Ca$_{2}$Ag$_{5}$Zn$_{5}$ (space group Pmmm); r2SCAN+rVV10; formation energy: -0.21 eV atom⁻¹
CaMgBi$_{2}$ (space group P4/nmm); r2SCAN+rVV10; formation energy: -0.64 eV atom⁻¹